Calculations on interstitial H near the interface of SiO2 on relaxed Si0.25Ge0.75(001) (0.6 Å into the Si0.25Ge0.75 from interface 2, bonded to 2 Si at charge +1, bonded to 1 Si at charge -1) with DFT-r2SCAN (remark: one site in one model; shallow levels aren't counted; its rebonding leaves an atom further out short of a bond) yield a stable charge state q at EF = EV (Si0.25Ge0.75) of 1 e and a stable defect charge state at EF = EC of Si0.25Ge0.75 of -1 e.